DFT results

compound, case, functional, remark, principal ¹¹⁵In hyperfine value (smallest in size) [MHz], principal ¹¹⁵In hyperfine value (middle in size) [MHz], principal ¹¹⁵In hyperfine value (largest in size) [MHz]
InP, "Na(In), charge -1, spin 1/2, about C3v symmetry, nucleus: In with 4 P at 2.55 to 2.56 Å, 4.52 Å from the atom with the most spin, mean of 3 alike", DFT-HSE06, the isotropic part lacks core polarization, -14.6, -14.9, -16.0